Calculated properties

Within HSEsol+SOC, the (010) face of VMo4 intermetallic [C2/m] (4.4 Å film) is found to have a work function of 4.63 eV.
The (010) surface of Nb4Ru5Co [C2/m] (8.4 Å film) was studied in DFT (r2SCAN), where its work function equals 4.54 eV.
Within DFT (r2SCAN), the (10-10) surface of Y3Sb2Te [P-3m1] (11.2 Å film) is found to have a work function of 3.89 eV.
a (101)-oriented Hf4GeSi surface [P4/mcc] (4.1 Å film) was studied in DFT (r2SCAN), where its work function equals 3.67 eV.
Within DFT-PBEsol, the (100) face of strontium copper gallium nitride (SrCuGaN) [P4/nmm] (7.5 Å film) is found to have a work function of 2.82 eV.
The (001) face of V4Rh intermetallic [C2/m] (15.7 Å film) was studied in DFT-PBEsol, where its work function equals 3.93 eV.
As measured, Ga (Cmce) has a work function of 4.2 eV (metallic). a (110)-oriented Ga-III surface [I4/mmm] (14.0 Å film) was studied in PBEsol+D3, where its work function equals 4.29 eV.
a (311)-oriented Cu3Au-type PtCu3 surface (6.6 Å film) was studied in DFT (r2SCAN), where its work function equals 4.81 eV.
Within MGGAC, a (110)-oriented film of RhCu4Al5 intermetallic (about 9 Å thick ({310} on the underlying cubic axes)) is found to have a work function of 4.32 eV.
The (010) surface of Zr2Ta3Ge4 [P21/c] (10.4 Å film) was studied in BEEF-vdW, where its work function equals 3.88 eV.
Within hybrid DFT (HSE06), the (010) surface of GeSiCSn [Pmm2] (9.4 Å film) is found to have a work function of 4.49 eV.
A (11-20)-oriented film of PdAgSn2 intermetallic (about 10 Å thick, with Sb for the outermost Sn) was studied in HSEsol, where its work function equals 4.79 eV.
Within WC, the (11-20) surface of SrLaZn2Si2 [P-3m1] (10.5 Å film) is found to have a work function of 3.13 eV.
Within optB88-vdW, the (100) face of Pd4Au2Cu5 intermetallic [C2/m] (6.4 Å film) (remark: doubtful) is found to have a work function of 4.98 eV.
Within hybrid DFT (HSE06), a (110)-oriented film of HfAgCuIn intermetallic (about 14 Å thick, with Pd for the outermost Ag) is found to have a work function of 4.42 eV.
The (11-20) face of hafnium aluminum nitride (Hf2AlN) [R-3m] (7.9 Å film) was studied in DFT-PBEsol, where its work function equals 3.47 eV.
The (100) face of RhSn4 intermetallic [P4/nbm] (12.6 Å film) was studied in DFT (LDA), where its work function equals 4.33 eV.
Within DFT (r2SCAN), the (001) face of Pd2Ni intermetallic [I4/mmm] (5.4 Å film) is found to have a work function of 4.85 eV.
Within DFT-PBEsol, the (101) surface of Sc3Rh2Pt [P4/mmm] (9.1 Å film) is found to have a work function of 3.42 eV.
Within optB86b-vdW, the (110) face of Ir2Co2NiAl5 intermetallic [P2/m] (10.6 Å film) is found to have a work function of 4.59 eV.
The (100) face of Ta5Ga3 intermetallic [I4/mcm] (10.2 Å film) was studied in HSE12s, where its work function equals 4.45 eV.
The (010) surface of Pt3In2Sb [Cmcm] (10.6 Å film) was studied in DFT (r2SCAN), where its work function equals 4.36 eV.
The (11-20) surface of SrMgZn2 [R-3m] (9.2 Å film) was studied in DFT (r2SCAN), where its work function equals 3.46 eV.
A sheet of MnPSe4 [C2/m] (2 layers) was studied in rVV10, where its work function equals 5.34 eV.